Relaxed structures from a DFT study of the etch step (*O)2SiCl2 + HF(g) → (*O)SiCl2F + *OH (HF breaking the Si-O back bond; once the site has reacted with 1 HCl) on α-cristobalite SiO2(101) with 4.9 Cl per nm²

They can include metastable forms, forms that only their symmetry keeps from distorting, and reference structures, such as a clean host or a free molecule. Many lattices were held, and may come from another functional. Learned potentials proposed many of the starting structures, and made any amorphous part.

A slab (9 Cl, 1 F, 10 H, 56 O and 32 Si atoms), relaxed in r2SCAN+rVV10 with the first 40 atoms held:
108
Lattice="12.8567 0 0 -2.0524 12.6918 0 0 0 22.5" pbc="T T F"
H 7.08 2.814 6
H 3.353 5.987 6
H -0.375 9.16 6
H 8.755 12.333 6
H 1.73 0.184 6.474
H 10.859 3.357 6.474
H 7.132 6.53 6.474
H 3.405 9.703 6.474
O 5.86 1.102 7.332
O 2.133 4.275 7.332
O 11.262 7.448 7.332
O 7.535 10.621 7.332
Si 6.589 2.542 7.355
Si 2.862 5.715 7.355
Si -0.866 8.888 7.355
Si 8.264 12.061 7.355
Si 2.254 0.295 7.843
O 9.267 0.518 7.774
Si 11.383 3.467 7.843
O 5.539 3.691 7.774
Si 7.656 6.64 7.843
O 1.812 6.864 7.774
Si 3.929 9.813 7.843
O 10.941 10.037 7.774
O 0 2.816 7.898
O 9.129 5.989 7.898
O 5.402 9.162 7.898
O 1.675 12.335 7.898
Si 5.232 0.017 8.345
O 2.383 1.84 8.29
Si 1.505 3.19 8.345
O 11.512 5.013 8.29
Si 10.634 6.363 8.345
O 7.785 8.186 8.29
Si 6.907 9.536 8.345
O 4.058 11.358 8.29
O 7.806 2.577 8.414
O 4.078 5.75 8.414
O 0.351 8.923 8.414
O 9.481 12.096 8.414
Si 9.101 1.717 8.848
Si 5.378 4.892 8.844
Si 1.649 8.067 8.84
Si 10.779 11.239 8.841
O 10.408 2.67 8.869
O 6.681 5.846 8.868
O 2.953 9.021 8.867
O -0.772 12.193 8.867
O 5.264 0.618 9.849
O 1.524 3.818 9.836
O 10.661 7.012 9.828
O 6.969 10.165 9.826
O 8.883 1.131 10.34
O 5.183 4.285 10.327
O 1.446 7.466 10.322
O 10.581 10.642 10.322
Si 0.987 3.553 11.335
O 9.393 5.311 11.317
Si 10.134 6.753 11.332
O 5.824 8.319 11.325
Si 6.416 9.83 11.3
Si 4.783 0.428 11.373
O 0.244 2.12 11.352
O 5.207 10.869 11.583
O 2.115 11.646 11.572
O 3.638 1.523 11.708
O 10.997 0.614 11.84
Si 9.54 1.3 11.802
O 7.297 3.762 11.843
Si 5.811 4.396 11.812
O -0.048 4.715 11.76
O 3.586 6.959 11.784
Si 2.106 7.611 11.788
O 9.092 7.902 11.774
O -0.119 10.2 11.772
Si -1.62 10.809 11.79
O 9.694 2.857 12.205
O 2.257 9.163 12.219
O -1.499 12.364 12.211
Si 12.493 0.989 12.333
Si 8.789 4.19 12.305
O 5.946 5.927 12.292
Si 5.083 7.279 12.302
H 4.61 10.611 12.296
O 6.017 0.701 12.381
O 2.223 3.607 12.376
O 11.381 6.795 12.361
O 7.639 9.983 12.35
Si 1.347 10.487 12.383
Si 3.496 2.714 12.797
O 4.833 3.612 12.818
Si -0.189 5.933 12.818
O 1.142 6.845 12.823
Si 8.937 9.135 12.825
O 10.289 10.014 12.815
O 8.617 0.52 12.896
Si 7.121 0.543 13.529
H 7.736 12.098 13.922
Cl 12.474 1.672 14.229
Cl 8.812 4.92 14.185
Cl 4.995 8.019 14.186
Cl 1.176 10.966 14.338
F 8.416 11.775 14.472
Cl 3.235 1.966 14.649
Cl 4.806 11.526 14.59
Cl -0.44 5.264 14.699
Cl 8.664 8.451 14.697
Cl 6.989 2.061 14.846

A slab (9 Cl, 1 F, 10 H, 56 O and 32 Si atoms), relaxed in r2SCAN+rVV10 with the first 40 atoms held:
108
Lattice="12.8567 0 0 -2.0524 12.6918 0 0 0 22.5" pbc="T T F"
H 7.08 2.814 6
H 3.353 5.987 6
H -0.375 9.16 6
H 8.755 12.333 6
H 1.73 0.184 6.474
H 10.859 3.357 6.474
H 7.132 6.53 6.474
H 3.405 9.703 6.474
O 5.86 1.102 7.332
O 2.133 4.275 7.332
O 11.262 7.448 7.332
O 7.535 10.621 7.332
Si 6.589 2.542 7.355
Si 2.862 5.715 7.355
Si -0.866 8.888 7.355
Si 8.264 12.061 7.355
Si 2.254 0.295 7.843
O 9.267 0.518 7.774
Si 11.383 3.467 7.843
O 5.539 3.691 7.774
Si 7.656 6.64 7.843
O 1.812 6.864 7.774
Si 3.929 9.813 7.843
O 10.941 10.037 7.774
O 0 2.816 7.898
O 9.129 5.989 7.898
O 5.402 9.162 7.898
O 1.675 12.335 7.898
Si 5.232 0.017 8.345
O 2.383 1.84 8.29
Si 1.505 3.19 8.345
O 11.512 5.013 8.29
Si 10.634 6.363 8.345
O 7.785 8.186 8.29
Si 6.907 9.536 8.345
O 4.058 11.358 8.29
O 7.806 2.577 8.414
O 4.078 5.75 8.414
O 0.351 8.923 8.414
O 9.481 12.096 8.414
Si 9.105 1.718 8.845
Si 1.649 8.064 8.839
Si 10.772 11.239 8.834
O 10.404 2.682 8.863
Si 5.378 4.892 8.851
O 6.683 5.846 8.867
O 2.951 9.022 8.867
O -0.774 12.19 8.869
O 1.492 3.88 9.795
O 10.683 7.021 9.825
O 6.986 10.176 9.818
O 5.254 0.544 9.908
O 8.927 1.124 10.33
O 5.211 4.298 10.347
O 1.464 7.428 10.31
O 10.523 10.626 10.301
Si 1.174 3.653 11.349
O 9.578 5.231 11.322
Si 10.225 6.712 11.341
O 5.945 8.275 11.273
Si 6.464 9.81 11.293
Si 4.744 0.394 11.444
O 11.324 0.814 11.404
O 0.717 2.129 11.574
O -0.143 10.05 11.61
O 5.27 10.82 11.644
O 1.933 11.679 11.635
Si 9.78 1.229 11.701
O 7.411 3.806 11.743
O 3.66 6.985 11.724
Si -1.599 10.745 11.729
O 3.693 1.588 11.763
Si 5.917 4.403 11.804
O 0.034 4.677 11.843
Si 2.167 7.6 11.754
O 9.145 7.822 11.818
O 2.283 9.162 12.143
Si 12.695 0.969 12.243
O 9.746 2.757 12.239
O 2.542 3.934 12.158
O -1.377 12.287 12.157
Si 8.9 4.12 12.279
O 5.991 5.926 12.321
O 11.487 6.808 12.348
Si 5.148 7.291 12.268
O 7.709 9.973 12.343
Si 1.267 10.395 12.326
O 5.913 0.51 12.586
H 5.132 11.013 12.581
O 9.177 0.248 12.824
Si 3.593 2.865 12.755
Si -0.101 5.942 12.848
O 1.244 6.831 12.828
Si 8.99 9.085 12.819
O 10.317 10.002 12.807
H 7.419 12.02 12.835
O 5.048 3.547 12.862
Si 6.442 0.37 14.104
Cl 5.036 8.114 14.117
Cl 12.284 1.394 14.178
Cl 8.875 4.897 14.151
F 5.226 11.704 14.182
Cl 0.86 10.634 14.292
Cl 2.925 2.367 14.588
Cl 7.511 1.955 14.694
Cl -0.375 5.31 14.74
Cl 8.702 8.483 14.719
Cl 5.047 0.076 15.524

A slab (9 Cl, 1 F, 10 H, 56 O and 32 Si atoms), relaxed in r2SCAN+rVV10 with the first 40 atoms held:
108
Lattice="12.8567 0 0 -2.0524 12.6918 0 0 0 22.5" pbc="T T F"
H 7.08 2.814 6
H 3.353 5.987 6
H -0.375 9.16 6
H 8.755 12.333 6
H 1.73 0.184 6.474
H 10.859 3.357 6.474
H 7.132 6.53 6.474
H 3.405 9.703 6.474
O 5.86 1.102 7.332
O 2.133 4.275 7.332
O 11.262 7.448 7.332
O 7.535 10.621 7.332
Si 6.589 2.542 7.355
Si 2.862 5.715 7.355
Si -0.866 8.888 7.355
Si 8.264 12.061 7.355
Si 2.254 0.295 7.843
O 9.267 0.518 7.774
Si 11.383 3.467 7.843
O 5.539 3.691 7.774
Si 7.656 6.64 7.843
O 1.812 6.864 7.774
Si 3.929 9.813 7.843
O 10.941 10.037 7.774
O 0 2.816 7.898
O 9.129 5.989 7.898
O 5.402 9.162 7.898
O 1.675 12.335 7.898
Si 5.232 0.017 8.345
O 2.383 1.84 8.29
Si 1.505 3.19 8.345
O 11.512 5.013 8.29
Si 10.634 6.363 8.345
O 7.785 8.186 8.29
Si 6.907 9.536 8.345
O 4.058 11.358 8.29
O 7.806 2.577 8.414
O 4.078 5.75 8.414
O 0.351 8.923 8.414
O 9.481 12.096 8.414
Si 9.101 1.717 8.847
Si 5.378 4.893 8.843
Si 1.65 8.067 8.84
Si 10.779 11.239 8.842
O 10.408 2.67 8.868
O 6.682 5.846 8.868
O 2.955 9.02 8.869
O -0.772 12.193 8.867
O 5.266 0.621 9.85
O 1.525 3.819 9.836
O 10.661 7.012 9.828
O 6.97 10.162 9.827
O 8.883 1.127 10.336
O 5.179 4.285 10.325
O 1.444 7.465 10.32
O 10.583 10.641 10.322
O 0.268 2.094 11.34
Si 0.996 3.535 11.335
O 9.405 5.289 11.304
Si 10.137 6.736 11.331
O 5.831 8.299 11.314
Si 6.417 9.813 11.299
Si 4.788 0.404 11.373
O 2.122 11.617 11.537
O 5.203 10.843 11.591
O 3.641 1.487 11.734
O 11.006 0.607 11.824
Si 9.546 1.286 11.797
O 7.3 3.755 11.829
Si 5.812 4.385 11.808
O -0.049 4.683 11.775
O 3.588 6.948 11.774
Si 2.107 7.597 11.786
O 9.086 7.872 11.785
O -0.118 10.184 11.775
Si -1.62 10.793 11.792
O 9.691 2.84 12.215
O 2.256 9.146 12.229
O -1.5 12.344 12.228
Si 12.5 0.976 12.328
Si 8.791 4.177 12.297
O 5.943 5.913 12.301
Si 5.083 7.267 12.296
O 7.641 9.964 12.349
H 4.583 10.56 12.275
O 6.022 0.658 12.385
O 2.236 3.59 12.371
O 11.386 6.774 12.358
Si 1.352 10.476 12.373
Si 3.504 2.695 12.806
O 4.843 3.588 12.811
Si -0.187 5.912 12.82
O 1.147 6.82 12.817
Si 8.937 9.113 12.828
O 10.294 9.984 12.809
O 8.629 0.489 12.882
Si 7.138 0.513 13.525
H 7.765 12.037 13.884
Cl 12.476 1.685 14.213
Cl 8.808 4.926 14.17
Cl 4.991 8.024 14.173
Cl 1.204 10.997 14.319
F 8.467 11.755 14.43
Cl 4.845 11.51 14.609
Cl 3.244 1.982 14.671
Cl -0.441 5.262 14.708
Cl 8.662 8.442 14.704
Cl 7.009 2.051 14.82

A slab (9 Cl, 1 F, 10 H, 56 O and 32 Si atoms), relaxed in r2SCAN+rVV10 with the first 40 atoms held:
108
Lattice="12.8567 0 0 -2.0524 12.6918 0 0 0 22.5" pbc="T T F"
H 7.08 2.814 6
H 3.353 5.987 6
H -0.375 9.16 6
H 8.755 12.333 6
H 1.73 0.184 6.474
H 10.859 3.357 6.474
H 7.132 6.53 6.474
H 3.405 9.703 6.474
O 5.86 1.102 7.332
O 2.133 4.275 7.332
O 11.262 7.448 7.332
O 7.535 10.621 7.332
Si 6.589 2.542 7.355
Si 2.862 5.715 7.355
Si -0.866 8.888 7.355
Si 8.264 12.061 7.355
Si 2.254 0.295 7.843
O 9.267 0.518 7.774
Si 11.383 3.467 7.843
O 5.539 3.691 7.774
Si 7.656 6.64 7.843
O 1.812 6.864 7.774
Si 3.929 9.813 7.843
O 10.941 10.037 7.774
O 0 2.816 7.898
O 9.129 5.989 7.898
O 5.402 9.162 7.898
O 1.675 12.335 7.898
Si 5.232 0.017 8.345
O 2.383 1.84 8.29
Si 1.505 3.19 8.345
O 11.512 5.013 8.29
Si 10.634 6.363 8.345
O 7.785 8.186 8.29
Si 6.907 9.536 8.345
O 4.058 11.358 8.29
O 7.806 2.577 8.414
O 4.078 5.75 8.414
O 0.351 8.923 8.414
O 9.481 12.096 8.414
Si 9.101 1.717 8.846
Si 5.379 4.892 8.844
Si 1.65 8.067 8.84
Si 10.778 11.239 8.84
O 10.409 2.671 8.867
O 6.682 5.846 8.868
O 2.954 9.02 8.867
O -0.774 12.195 8.868
O 1.52 3.809 9.839
O 10.664 7.011 9.829
O 6.964 10.166 9.825
O 5.266 0.622 9.851
O 8.884 1.124 10.329
O 5.186 4.286 10.328
O 1.444 7.467 10.322
O 10.579 10.637 10.321
Si 0.983 3.581 11.34
O 9.369 5.345 11.335
Si 10.129 6.775 11.334
O 5.826 8.322 11.323
Si 6.406 9.841 11.301
Si 4.755 0.431 11.367
O 0.216 2.159 11.406
O 2.046 11.661 11.523
O 5.19 10.872 11.572
O 3.619 1.545 11.685
O -0.047 4.754 11.738
O 10.97 0.608 11.849
Si 9.513 1.311 11.802
Si 5.812 4.401 11.814
O 3.582 6.969 11.788
Si 2.105 7.626 11.787
O 9.104 7.944 11.76
O -0.146 10.183 11.807
Si -1.636 10.814 11.791
O 7.297 3.762 11.852
O 9.72 2.879 12.158
O 2.249 9.18 12.209
O -1.502 12.38 12.184
Si 12.465 0.982 12.313
Si 8.793 4.192 12.302
O 5.942 5.932 12.293
Si 5.082 7.288 12.302
O 5.95 0.673 12.423
O 2.218 3.633 12.379
O 11.371 6.815 12.371
O 7.616 9.993 12.364
Si 1.334 10.497 12.374
H 4.701 10.702 12.389
Si 3.489 2.727 12.785
O 4.829 3.617 12.818
Si -0.192 5.958 12.811
O 1.137 6.871 12.83
Si 8.918 9.157 12.827
O 10.252 10.071 12.834
O 8.55 0.618 12.884
Si 7.091 0.554 13.549
Cl 8.824 4.872 14.203
Cl 4.993 8.023 14.187
Cl 12.412 1.572 14.27
Cl 1.205 11.004 14.326
Cl 3.203 1.968 14.631
Cl 4.833 11.511 14.582
Cl -0.434 5.242 14.679
Cl 8.662 8.437 14.688
F 8.39 11.828 14.839
H 8.951 12.569 14.827
Cl 6.903 2.045 14.896

A slab (9 Cl, 1 F, 10 H, 56 O and 32 Si atoms), relaxed in r2SCAN+rVV10 with the first 40 atoms held:
108
Lattice="12.8567 0 0 -2.0524 12.6918 0 0 0 22.5" pbc="T T F"
H 7.08 2.814 6
H 3.353 5.987 6
H -0.375 9.16 6
H 8.755 12.333 6
H 1.73 0.184 6.474
H 10.859 3.357 6.474
H 7.132 6.53 6.474
H 3.405 9.703 6.474
O 5.86 1.102 7.332
O 2.133 4.275 7.332
O 11.262 7.448 7.332
O 7.535 10.621 7.332
Si 6.589 2.542 7.355
Si 2.862 5.715 7.355
Si -0.866 8.888 7.355
Si 8.264 12.061 7.355
Si 2.254 0.295 7.843
O 9.267 0.518 7.774
Si 11.383 3.467 7.843
O 5.539 3.691 7.774
Si 7.656 6.64 7.843
O 1.812 6.864 7.774
Si 3.929 9.813 7.843
O 10.941 10.037 7.774
O 0 2.816 7.898
O 9.129 5.989 7.898
O 5.402 9.162 7.898
O 1.675 12.335 7.898
Si 5.232 0.017 8.345
O 2.383 1.84 8.29
Si 1.505 3.19 8.345
O 11.512 5.013 8.29
Si 10.634 6.363 8.345
O 7.785 8.186 8.29
Si 6.907 9.536 8.345
O 4.058 11.358 8.29
O 7.806 2.577 8.414
O 4.078 5.75 8.414
O 0.351 8.923 8.414
O 9.481 12.096 8.414
Si 9.101 1.717 8.846
Si 5.379 4.892 8.844
Si 1.65 8.067 8.84
Si 10.778 11.239 8.84
O 10.409 2.67 8.867
O 6.682 5.846 8.868
O 2.954 9.02 8.867
O -0.774 12.195 8.868
O 1.521 3.81 9.838
O 10.664 7.012 9.828
O 6.965 10.167 9.825
O 5.266 0.621 9.851
O 8.883 1.125 10.33
O 5.186 4.286 10.328
O 1.445 7.466 10.322
O 10.579 10.637 10.321
Si 0.983 3.581 11.339
O 9.367 5.346 11.333
Si 10.129 6.776 11.334
O 5.826 8.324 11.324
Si 6.406 9.843 11.301
Si 4.755 0.432 11.367
O 0.216 2.159 11.405
O 2.046 11.662 11.526
O 5.192 10.875 11.572
O 3.62 1.547 11.685
O -0.047 4.755 11.737
O 10.97 0.608 11.848
Si 9.513 1.312 11.801
Si 5.812 4.402 11.814
O 3.583 6.969 11.789
Si 2.106 7.625 11.787
O 9.105 7.945 11.76
O -0.146 10.183 11.809
Si -1.635 10.814 11.791
O 7.297 3.762 11.853
O 9.722 2.881 12.155
O 2.25 9.179 12.207
O -1.502 12.38 12.184
Si 12.464 0.982 12.311
Si 8.794 4.193 12.301
O 5.944 5.933 12.292
Si 5.083 7.288 12.302
O 5.951 0.673 12.423
O 2.217 3.633 12.379
O 11.371 6.815 12.371
O 7.616 9.994 12.363
Si 1.335 10.496 12.375
H 4.704 10.706 12.39
Si 3.489 2.728 12.785
O 4.828 3.619 12.818
Si -0.192 5.958 12.811
O 1.137 6.871 12.829
Si 8.919 9.158 12.827
O 10.253 10.071 12.835
O 8.55 0.624 12.886
Si 7.091 0.558 13.55
Cl 8.826 4.873 14.201
Cl 4.995 8.022 14.188
Cl 12.409 1.568 14.27
Cl 1.208 10.998 14.328
Cl 3.203 1.969 14.631
Cl 4.838 11.514 14.584
Cl -0.432 5.242 14.679
Cl 8.663 8.441 14.689
F 8.42 11.785 14.802
H 8.981 12.527 14.814
Cl 6.896 2.051 14.894

A slab (9 Cl, 1 F, 10 H, 56 O and 32 Si atoms), relaxed in r2SCAN+rVV10 with the first 40 atoms held:
108
Lattice="12.8567 0 0 -2.0524 12.6918 0 0 0 22.5" pbc="T T F"
H 7.08 2.814 6
H 3.353 5.987 6
H -0.375 9.16 6
H 8.755 12.333 6
H 1.73 0.184 6.474
H 10.859 3.357 6.474
H 7.132 6.53 6.474
H 3.405 9.703 6.474
O 5.86 1.102 7.332
O 2.133 4.275 7.332
O 11.262 7.448 7.332
O 7.535 10.621 7.332
Si 6.589 2.542 7.355
Si 2.862 5.715 7.355
Si -0.866 8.888 7.355
Si 8.264 12.061 7.355
Si 2.254 0.295 7.843
O 9.267 0.518 7.774
Si 11.383 3.467 7.843
O 5.539 3.691 7.774
Si 7.656 6.64 7.843
O 1.812 6.864 7.774
Si 3.929 9.813 7.843
O 10.941 10.037 7.774
O 0 2.816 7.898
O 9.129 5.989 7.898
O 5.402 9.162 7.898
O 1.675 12.335 7.898
Si 5.232 0.017 8.345
O 2.383 1.84 8.29
Si 1.505 3.19 8.345
O 11.512 5.013 8.29
Si 10.634 6.363 8.345
O 7.785 8.186 8.29
Si 6.907 9.536 8.345
O 4.058 11.358 8.29
O 7.806 2.577 8.414
O 4.078 5.75 8.414
O 0.351 8.923 8.414
O 9.481 12.096 8.414
Si 5.377 4.892 8.845
Si 1.65 8.066 8.839
Si 10.781 11.238 8.844
Si 9.1 1.715 8.853
O 10.407 2.67 8.87
O 6.682 5.846 8.867
O 2.955 9.018 8.867
O -0.775 12.196 8.867
O 5.234 0.667 9.821
O 1.554 3.849 9.823
O 10.674 7.001 9.831
O 6.948 10.176 9.829
O 8.902 1.117 10.349
O 5.181 4.293 10.331
O 1.444 7.451 10.315
O 10.598 10.636 10.329
Si 4.725 0.384 11.329
O 0.374 2.114 11.334
Si 1.072 3.571 11.336
Si 10.185 6.737 11.344
O 5.855 8.293 11.281
Si 6.424 9.812 11.308
O 1.957 11.62 11.324
O 9.462 5.291 11.369
O 11.099 0.636 11.749
O 5.232 10.848 11.67
Si 9.618 1.273 11.789
O 3.621 1.477 11.787
O 7.34 3.773 11.78
Si 5.845 4.384 11.803
O 0.006 4.697 11.789
O 3.607 6.957 11.753
Si 2.129 7.612 11.769
O 9.139 7.888 11.78
Si -1.613 10.791 11.804
O -0.149 10.109 11.855
H 6.791 0.143 12.039
O 9.731 2.826 12.216
O 2.276 9.168 12.17
O -1.436 12.347 12.207
Si 12.581 0.991 12.284
Si 8.817 4.152 12.308
O 5.952 5.915 12.308
Si 5.101 7.275 12.276
Si 1.36 10.489 12.299
O 5.961 0.53 12.354
O 2.318 3.646 12.361
O 11.44 6.799 12.358
O 7.64 9.943 12.372
H 4.883 10.776 12.569
Si 3.553 2.711 12.829
O 4.92 3.56 12.824
Si -0.138 5.932 12.827
O 1.192 6.844 12.83
Si 8.949 9.108 12.827
O 10.25 10.06 12.84
O 8.738 0.456 12.876
Cl 5.008 8.093 14.131
Cl 12.513 1.681 14.182
Cl 8.755 4.809 14.217
Cl 1.405 11.122 14.219
Si 8.446 0.035 14.4
F 5.344 11.54 14.364
Cl 3.258 2.076 14.717
Cl -0.418 5.28 14.712
Cl 8.698 8.405 14.699
Cl 8.045 12.018 15.301
Cl 7.638 1.554 15.43

A slab (9 Cl, 1 F, 10 H, 56 O and 32 Si atoms), relaxed in r2SCAN+rVV10 with the first 40 atoms held:
108
Lattice="12.8567 0 0 -2.0524 12.6918 0 0 0 22.5" pbc="T T F"
H 7.08 2.814 6
H 3.353 5.987 6
H -0.375 9.16 6
H 8.755 12.333 6
H 1.73 0.184 6.474
H 10.859 3.357 6.474
H 7.132 6.53 6.474
H 3.405 9.703 6.474
O 5.86 1.102 7.332
O 2.133 4.275 7.332
O 11.262 7.448 7.332
O 7.535 10.621 7.332
Si 6.589 2.542 7.355
Si 2.862 5.715 7.355
Si -0.866 8.888 7.355
Si 8.264 12.061 7.355
Si 2.254 0.295 7.843
O 9.267 0.518 7.774
Si 11.383 3.467 7.843
O 5.539 3.691 7.774
Si 7.656 6.64 7.843
O 1.812 6.864 7.774
Si 3.929 9.813 7.843
O 10.941 10.037 7.774
O 0 2.816 7.898
O 9.129 5.989 7.898
O 5.402 9.162 7.898
O 1.675 12.335 7.898
Si 5.232 0.017 8.345
O 2.383 1.84 8.29
Si 1.505 3.19 8.345
O 11.512 5.013 8.29
Si 10.634 6.363 8.345
O 7.785 8.186 8.29
Si 6.907 9.536 8.345
O 4.058 11.358 8.29
O 7.806 2.577 8.414
O 4.078 5.75 8.414
O 0.351 8.923 8.414
O 9.481 12.096 8.414
Si 5.376 4.891 8.844
Si 1.65 8.066 8.839
Si 10.781 11.238 8.843
Si 9.099 1.714 8.851
O 10.406 2.669 8.869
O 6.681 5.846 8.868
O 2.955 9.018 8.868
O -0.775 12.197 8.867
O 5.248 0.66 9.825
O 1.555 3.851 9.821
O 10.674 7.009 9.828
O 6.942 10.175 9.829
O 8.898 1.117 10.349
O 5.18 4.281 10.325
O 1.447 7.455 10.318
O 10.603 10.632 10.327
Si 4.749 0.402 11.341
Si 1.086 3.583 11.34
Si 10.183 6.746 11.342
O 5.832 8.325 11.319
Si 6.427 9.833 11.315
O 0.406 2.121 11.362
O 9.458 5.302 11.357
O 1.997 11.63 11.363
O 11.123 0.649 11.7
O 5.258 10.895 11.681
Si 9.643 1.286 11.77
O 3.632 1.497 11.768
O 7.348 3.764 11.76
Si 5.855 4.381 11.79
O 0.014 4.706 11.784
O 3.609 6.947 11.753
Si 2.134 7.61 11.771
O 9.138 7.892 11.787
O -0.125 10.115 11.834
Si -1.596 10.787 11.796
H 6.816 0.206 12.154
O 9.754 2.842 12.187
O 2.294 9.167 12.173
O -1.421 12.342 12.199
Si 12.595 0.984 12.28
Si 8.822 4.156 12.29
O 5.974 5.919 12.269
Si 5.1 7.264 12.283
Si 1.376 10.487 12.307
O 5.959 0.589 12.387
O 2.338 3.674 12.354
O 11.44 6.803 12.355
O 7.659 9.962 12.359
H 4.853 10.78 12.552
Si 3.564 2.725 12.82
O 4.932 3.574 12.827
Si -0.138 5.937 12.825
O 1.19 6.852 12.834
Si 8.959 9.121 12.828
O 10.277 10.049 12.836
O 8.798 0.48 12.903
Cl 12.469 1.625 14.193
Cl 8.741 4.808 14.2
Cl 4.997 8 14.17
Cl 1.384 11.088 14.24
Si 6.904 12.681 14.431
F 8.244 11.864 14.577
Cl 3.244 2.074 14.699
Cl -0.422 5.27 14.705
Cl 8.683 8.441 14.705
Cl 5.367 11.466 14.916
Cl 9.015 1.542 15.702

A slab (9 Cl, 1 F, 10 H, 56 O and 32 Si atoms), relaxed in r2SCAN+rVV10 with the first 40 atoms held:
108
Lattice="12.8567 0 0 -2.0524 12.6918 0 0 0 22.5" pbc="T T F"
H 7.08 2.814 6
H 3.353 5.987 6
H -0.375 9.16 6
H 8.755 12.333 6
H 1.73 0.184 6.474
H 10.859 3.357 6.474
H 7.132 6.53 6.474
H 3.405 9.703 6.474
O 5.86 1.102 7.332
O 2.133 4.275 7.332
O 11.262 7.448 7.332
O 7.535 10.621 7.332
Si 6.589 2.542 7.355
Si 2.862 5.715 7.355
Si -0.866 8.888 7.355
Si 8.264 12.061 7.355
Si 2.254 0.295 7.843
O 9.267 0.518 7.774
Si 11.383 3.467 7.843
O 5.539 3.691 7.774
Si 7.656 6.64 7.843
O 1.812 6.864 7.774
Si 3.929 9.813 7.843
O 10.941 10.037 7.774
O 0 2.816 7.898
O 9.129 5.989 7.898
O 5.402 9.162 7.898
O 1.675 12.335 7.898
Si 5.232 0.017 8.345
O 2.383 1.84 8.29
Si 1.505 3.19 8.345
O 11.512 5.013 8.29
Si 10.634 6.363 8.345
O 7.785 8.186 8.29
Si 6.907 9.536 8.345
O 4.058 11.358 8.29
O 7.806 2.577 8.414
O 4.078 5.75 8.414
O 0.351 8.923 8.414
O 9.481 12.096 8.414
Si 9.1 1.715 8.85
Si 5.377 4.894 8.843
Si 1.649 8.064 8.837
Si 10.78 11.238 8.844
O 10.407 2.67 8.87
O 6.684 5.844 8.868
O 2.953 9.018 8.867
O -0.775 12.197 8.866
O 5.251 0.643 9.841
O 1.54 3.852 9.822
O 10.66 7.004 9.831
O 6.977 10.16 9.829
O 8.888 1.119 10.343
O 5.172 4.293 10.326
O 1.43 7.436 10.305
O 10.601 10.637 10.329
Si 4.623 0.385 11.303
Si 1.034 3.609 11.332
Si 10.135 6.762 11.337
O 5.759 8.342 11.27
Si 6.349 9.853 11.29
O 1.788 11.659 11.289
O 0.348 2.149 11.363
O 9.417 5.311 11.364
O 5.102 10.806 11.608
O 11.08 0.661 11.737
O 3.571 1.563 11.671
Si 9.591 1.281 11.786
O 7.306 3.789 11.811
Si 5.82 4.419 11.801
O -0.033 4.743 11.758
O 3.56 6.955 11.792
Si 2.091 7.622 11.766
O 9.095 7.927 11.75
Si -1.664 10.808 11.823
H 5.162 11.752 11.793
O -0.22 10.091 11.952
O 2.23 9.19 12.12
O 9.686 2.833 12.229
O -1.459 12.368 12.201
Si 12.555 1.01 12.291
Si 8.788 4.173 12.316
O 5.928 5.954 12.28
Si 5.058 7.309 12.285
Si 1.307 10.492 12.289
O 5.842 0.417 12.379
O 2.274 3.704 12.366
O 11.377 6.821 12.37
O 7.553 9.968 12.376
Si 3.512 2.751 12.773
O 4.88 3.594 12.816
Si -0.189 5.961 12.817
O 1.129 6.888 12.83
Si 8.87 9.138 12.808
O 10.152 10.117 12.838
O 8.732 0.421 12.856
H 5.666 0.007 13.237
Cl 12.463 1.66 14.204
Cl 8.757 4.859 14.216
Cl 4.992 8.079 14.154
Cl 1.485 11.146 14.205
Si 8.407 0.081 14.392
F 5.186 11.708 14.4
Cl 3.235 2.012 14.631
Cl -0.45 5.27 14.691
Cl 8.643 8.405 14.673
Cl 7.935 11.971 15.335
Cl 7.713 1.704 15.356
